DFT results

We ran DFT (LDA) on Hf2NiAl3 intermetallic (#166) and found that its bulk modulus B is 153 GPa.